Simulation summary

| formula | system | theory | remark | log10 k_fwd (s⁻¹) at 200 °C | log10 k_fwd (s⁻¹) at 300 °C | log10 k_fwd (s⁻¹) at 400 °C | 300 °C reverse rate constant per site at unit coverages, log10(k/s⁻¹) | log10 of the fraction of gas-phase collisions with the surface that lead to reaction at 300 °C |
|---|---|---|---|---|---|---|---|---|
| reaction Rh(cod)(Cp)* → Rh(cod)* + (Cp)* on Rh(111) | cod: 1,5-cyclooctadiene | harmonic transition-state theory on optB88-vdW//rev-vdW-DF2 | the same calculation in rev-vdW-DF2 missed its lab check on barriers; the path may rise further; only an estimate, as no saddle converged | 8.6 | 9.3 | 9.8 | -9.2 | 0.0 |